Simulation summary

formula  symmetry  functional  elastic shear modulus [GPa]  elastic modulus [GPa]
sudburyite (PdSb)  -  DFT-r2SCAN  34  92
monoclinic Fe₂O₄B  P2₁/c  r2SCAN+U  57  153
orthorhombic Ga₃Hf₂Sc  Amm2  DFT-r2SCAN  71  176
In3AsP2  Cc  r2SCAN+rVV10  32  83
RbTlGeS3  C2/m  r2SCAN+rVV10  8  21
orthorhombic Ir₂Zr₃Y  Pmc2₁  DFT-r2SCAN  33  91
Tb4C2N  C2/m  DFT-r2SCAN  69  166
cubic IrRuSc₂  Fm3̄m  DFT-r2SCAN  79  204
dimorphite (As₄S₃)  -  r2SCAN+D4  5  14
tetragonal In₇Pt₂Gd  I4/mmm  DFT-r2SCAN  40  103
GaAl2N3  Cmc21  r2SCAN+rVV10  125  314
monoclinic Ba₂Sc₂B₄O₁₁  C2/c  DFT-r2SCAN  38  102
monoclinic V₂ScO₆  P2₁/c  r2SCAN+U  69  183
tetragonal CuPd₃Sc₄  P4/mmm  DFT-r2SCAN  44  117
Sn2Te5  R-3m  DFT-r2SCAN  16  44
trigonal Sn₃AuSe₂  P3̄m1  r2SCAN+rVV10  22  60